Computed values

| Crystal | Symmetry | Method | Largest thickness-shear coupling k² [%] | Maximum effective transverse piezoelectric coefficient e31,f [C/m2] | Largest piezoelectric energy harvesting (PEH) figure of merit [GPa] |
|---|---|---|---|---|---|
| Sn2BeMgP4 | I-4 | DFT (r2SCAN) | 0.0 | 0.05 | 0 |
| gamma-eucryptite (LiAlSiO4) | Pc | DFT (r2SCAN) | 1.4 | 0.22 | 1.0 |